r²SCAN+rVV10 with HSE06 band edges gives P4/nmm LiOH(001) on P42/mnm SnO2(100) a band offset VBM(LiOH) − VBM(SnO₂) of 2.39 eV and a band offset CBM(LiOH) − CBM(SnO₂) of 5.73 eV.
r²SCAN+rVV10 gives the hexagonal MnBi (101̄1)/Td-TaIrTe₄ (001) interface a W_sep of 0.698 J/m², a minimum interfacial distance of 2.67 Å and a Φ(MnBi) − Φ(TaIrTe₄) of -0.958 eV.